- RuIr (Pmma), (001) surface, 4.7 Å film: r2SCAN+rVV10 (remark: doubtful: it includes the strain energy of another functional's geometry) γ_surf 3.08 J/m²